First-principles data

ordered NbSe1.5Te0.5 (P-6m2, No. 187), As-on-Te substitution, 1 in 6
functional: r²SCAN+D3(BJ)
ΔE_sub: 0.58 eV